compound & case & method & remark & q (stable for all E_F in the 4H-SiC gap) [e] \\
\hline
a regular O atom (as a self-trapping site) near the interface of SiO2 on the polar faces of 4H-SiC & 1.0 Å into the amorphous SiO2 from interface 1, the Si face, (0001), of 4H-SiC against SiO2, at a site bonded to 2 Si & HSE06 & one site in one model; shallow levels aren't counted & 0.00 \\